At the rev-vdW-DF2 level, an atomically thin sheet of Ge$_2$SbScSe$_5$ (bilayer, 0° twist, Se atop Se) (remark: doubtful) shows a work function Φ of 4.3 eV.
At the PBEsol level, ordered K$_{0.5}$Na$_{0.5}$Au (P4/mmm) (remark: doubtful) shows a density of electronic states g(E) within roughly 0.4 eV on either side of the Fermi level of 0.162 states/eV per atom.
At the r2SCAN level, monoclinic Fe2MnNiB4 (No. 6) (1 + 1 superlattice) shows a net magnetic moment μ of 0.5 Bohr magnetons per atom.
According to PBEsol, LaYRh2As2 (Pmm2) (2 + 2 superlattice) has an average volume per atom of 20 A^3/atom.